tetragonal LiGaS2 in I-42d by MGGAC → E_onset (α = 10 μm⁻¹) 4.901 eV, reflectance at 589 nm 13.55 %, n at 589 nm 2.165, k at 589 nm 0.000, n at 193 nm 2.888, k at 193 nm 1.255
monoclinic MgBeGe2P4 in C2 by N12-SX → E_onset (α = 10 μm⁻¹) 2.950 eV, reflectance at 589 nm 27.87 %, n at 589 nm 3.237, k at 589 nm 0.001, n at 193 nm 2.109, k at 193 nm 2.847
triclinic Mg2AsP7 in P1 by r2SCAN meta-GGA → E_onset (α = 10 μm⁻¹) 2.389 eV, reflectance at 589 nm 32.20 %, n at 589 nm 3.596, k at 589 nm 0.307, n at 193 nm 2.110, k at 193 nm 2.674
orthorhombic Cd4SiGeSe8 in Amm2 by r2SCAN meta-GGA → E_onset (α = 10 μm⁻¹) 2.759 eV, reflectance at 589 nm 23.36 %, n at 589 nm 2.870, k at 589 nm 0.047, n at 193 nm 2.095, k at 193 nm 1.536